OScTi (P4/nmm)
functional: SevenNet-l3i5 (machine-learned potential)
remark: doubtful: it relaxed to a cell whose proportions differ from the given one's by over 8%
bulk modulus B: 144 GPa

IrNi3 (P4/mmm), (110)-oriented surface, d_slab = 7.3 Å
functional: r²SCAN
net spin moment: 0.82 Bohr magnetons per atom

Al4CuTi2 (R3m)
functional: PBEsol
density of states N(E) averaged over approximately EF ± 0.2 eV: 0.781 states/eV per atom

At2Cd (R-3m), neutral missing cadmium atom (site 1 of 2), 24-atom host supercell
functional: HLE17
net μ_spin per cell: 2.019 μB
maximum spin magnetic moment on a single atom: 0.245 μB

CsH (caesium hydride) (P-6m2), neutral missing cesium atom, Cs-rich limit, 36-atom supercell
functional: HSE06
remark: doubtful: it includes the strain energy of another functional's geometry
defect formation enthalpy ΔHf: 3.07 eV

HfPd3 (Pm-3m), titanium on the hafnium site, substitution level 1/8
functional: r²SCAN
cell length a: 3.971 Å
average bond length at the dopant site (12 nearest neighbors): 2.793 Å
relative change in volume per atom: -0.760 %

BaCoF6 (R-3m), neutral Ba vacancy, 32-atom cell
functional: BEEF-vdW
calculated HOMO-LUMO gap: 0.000 eV

LaRu2YZn (Imm2), neutral ruthenium on the lanthanum site, 30-atom supercell, referenced to the pure elements
functional: MACE-MPA-0 (machine-learned potential)
defect formation enthalpy ΔHf: 2.70 eV

NaGdSe2 (R-3m)
functional: HSEsol
maximum spin magnetic moment on a single atom: 7.029 μB

Ba3RhC3N3 (P63/m), (0001) surface, 11.5 Å film
functional: r²SCAN
specific surface energy: 0.58 J/m2

C3Nb2Zr2 (C2/m), (001)-oriented surface, d_slab = 10.7 Å
functional: MS-PBEl
work function Φ: 3.43 eV

BeCdSe2 (I-42d), gallium on the beryllium site, substitution level 1/8
functional: MACE-MPA-0 (machine-learned potential)
substitution energy E_sub: 0.76 eV